We ran LDA+SOC on WC-type NbN and found that its density of states within about 0.4 eV of the Fermi level is 0.137 states/eV per atom. When Ta3WO8 (space group C2/m) is calculated with DFT-r2SCAN, the density of states within about 0.4 eV of the Fermi level is 0.376 states/eV per atom. When lead at the magnesium position in η-MgZn2 (on 1 of 12 sublattice sites) is calculated with DFT-r2SCAN, the density of states within about 0.4 eV of the Fermi level is 0.249 states/eV per atom. We ran r²SCAN+D3(BJ) on hexagonal TaWS4 (space group #187) and found that its density of states within about 0.4 eV of the Fermi level is 0.334 states/eV per atom. When a neutral Ni vacancy in TiNi2Al3 (space group P-3m1) (24-atom cell) is calculated with DFT-PBE, the density of states within about 0.4 eV of the Fermi level is 0.755 states/eV per atom. When a neutral oxygen self-interstitial in tetragonal La2BiO2 (space group #139) (25 atoms per supercell) is calculated with SCAN, the density of states within about 0.4 eV of the Fermi level is 0.129 states/eV per atom. When a neutral zirconium vacancy in monoclinic HfZrSe2Te2 (space group #6) (24 atoms per supercell) is calculated with PBE+D3(BJ), the density of states within about 0.4 eV of the Fermi level is 0.377 states/eV per atom. When Pt3SeS5 (space group P3m1) is calculated with PBE+D3(BJ), the density of states within about 0.4 eV of the Fermi level is 0.152 states/eV per atom. When cobalt at the nickel position in tetragonal Fe2PdNi (space group #123) (25% Co substitution) is calculated with DFT-r2SCAN, the density of states within about 0.4 eV of the Fermi level is 0.662 states/eV per atom, the spin polarisation near the Fermi level is -60.10 %, the net spin moment of the cell is 28.2 μB and the largest spin moment on one atom is 2.992 μB. When Bi substituting for Te (site 2 of 5) in Ge2InSbTe5 (space group P3m1) (5% Bi) is calculated with DFT (LDA), the density of states within about 0.4 eV of the Fermi level is 0.343 states/eV per atom. When the (010) MnP-type PdGe surface (space group #62) (3.6-Å-thick slab) is calculated with DFT-PBEsol, the density of states within about 0.4 eV of the Fermi level is 0.515 states/eV per atom. When a substitutional niobium impurity in Mo (on 1 of 32 sublattice sites) is calculated with DFT (LDA), the density of states within about 0.4 eV of the Fermi level is 0.603 states/eV per atom. When cubic Sc4CN3 (space group #221) is calculated with DFT-PBEsol, the density of states within about 0.4 eV of the Fermi level is 0.247 states/eV per atom, the shear modulus (Hill average) is 139.9 GPa, the Young's modulus (Hill average) is 340.2 GPa, the highest zone-centre vibration of the computed cell is 535.3 cm⁻¹, the energy of mixing from ScN and ScC in the Fm-3m structure is 22.03 meV/atom and the Poisson's ratio (Hill average) is 0.215. We ran DFT-PBE on oxygen at the nitrogen position (site 4 of 4) in orthorhombic HfZr5N6 (space group #47) (on 1 of 12 sublattice sites) and found that its density of states within about 0.4 eV of the Fermi level is 0.323 states/eV per atom. When aluminum at the tin position (site 3 of 4) in monoclinic GeSn4 (space group #12) (on 1 of 24 sublattice sites) is calculated with rev-vdW-DF2, the density of states within about 0.4 eV of the Fermi level is 0.140 states/eV per atom. When silicon at the arsenic position (site 2 of 2) in trigonal Ga3NAs2 (space group #156) (on 1 of 8 sublattice sites) is calculated with rSCAN, the density of states within about 0.4 eV of the Fermi level is 0.121 states/eV per atom. We ran DFT-PBEsol on orthorhombic YRe2SiB (space group #63) and found that its density of states within about 0.4 eV of the Fermi level is 0.512 states/eV per atom. We ran DFT-PBE on Sb substituting for Mo in TaMoS2Te2 (space group P-6m2) (1 in 4) (remark: doubtful) and found that its density of states within about 0.4 eV of the Fermi level is 0.574 states/eV per atom. We ran DFT-PBEsol on copper at the manganese position in tetragonal CsMn2P2 (space group #139) (25% Cu substitution) (remark: doubtful) and found that its density of states within about 0.4 eV of the Fermi level is 0.640 states/eV per atom, its spin polarisation near the Fermi level is -19.35 %, its net spin moment of the cell is 2.817 μB and its largest spin moment on one atom is 2.091 μB. We ran GFN1-xTB (tight binding) on a neutral germanium vacancy (next to 1 C) in trigonal Ge2SiC (space group #156) (32 atoms per supercell) and found that its density of states within about 0.4 eV of the Fermi level is 0.181 states/eV per atom. When rhombohedral Hf4Ti3N7 (space group #166) is calculated with r²SCAN+D3(BJ)-ATM, the density of states within about 0.4 eV of the Fermi level is 0.343 states/eV per atom. We ran DFT-PBEsol on monoclinic Mo3ReS4Te4 (space group #6) and found that its density of states within about 0.4 eV of the Fermi level is 0.250 states/eV per atom. When a neutral W-on-Nb antisite in WNbSe2Te2 (space group P3m1) (24-atom cell) is calculated with PBE+D3(BJ) (remark: doubtful), the density of states within about 0.4 eV of the Fermi level is 0.352 states/eV per atom. When gallium at the iron position (site 1 of 2) in tetragonal Fe3Co5Pt2 (space group #123) (16.7% Ga substitution) is calculated with DFT-r2SCAN, the density of states within about 0.4 eV of the Fermi level is 0.564 states/eV per atom, the spin polarisation near the Fermi level is -50.93 %, the net spin moment of the cell is 34.23 μB and the largest spin moment on one atom is 3.043 μB. We ran DFT-PBEsol on palladium at the nickel position in tetragonal TiNiSi2 (space group #123) (25% Pd substitution) and found that its density of states within about 0.4 eV of the Fermi level is 0.482 states/eV per atom. When Ti4Al3Si5 (space group Cm) is calculated with DFT-PBEsol, the density of states within about 0.4 eV of the Fermi level is 0.443 states/eV per atom, the shear modulus (Hill average) is 100.2 GPa, the Young's modulus (Hill average) is 238.6 GPa, the highest zone-centre vibration of the computed cell is 441.9 cm⁻¹, the energy of mixing from TiSi2 and TiAl2 in the Cmcm structure is -9.367 meV/atom and the Poisson's ratio (Hill average) is 0.191. We ran DFT (LDA) on hexagonal WMo3N4 (space group #187) and found that its density of states within about 0.4 eV of the Fermi level is 0.403 states/eV per atom. We ran DFT-r2SCAN on a neutral Na-on-Cr antisite in NaCrN2 (space group I-42d) (32-atom cell) and found that its density of states within about 0.4 eV of the Fermi level is 0.150 states/eV per atom, its spin polarisation near the Fermi level is 70.11 %, its net spin moment of the cell is 3.011 μB and its largest spin moment on one atom is 1.261 μB. When a neutral phosphorus-on-molybdenum antisite defect in hexagonal NiMoP2 (space group #194) (32 atoms per supercell) is calculated with PBE+rVV10L, the density of states within about 0.4 eV of the Fermi level is 0.385 states/eV per atom. We ran DFT-PBEsol on a neutral aluminum vacancy in orthorhombic Cu3Al (space group #47) (32 atoms per supercell) and found that its density of states within about 0.4 eV of the Fermi level is 0.298 states/eV per atom. We ran DFT-PBE on bismuth at the germanium position in tetragonal Si2CGe (space group #115) (on 1 of 8 sublattice sites) and found that its density of states within about 0.4 eV of the Fermi level is 0.256 states/eV per atom. We ran DFT-PBE on zinc at the germanium position (next to 2 Ir and 2 Pd) in tetragonal La2Pd3IrGe4 (space group #99) (12.5% Zn substitution) and found that its density of states within about 0.4 eV of the Fermi level is 0.645 states/eV per atom.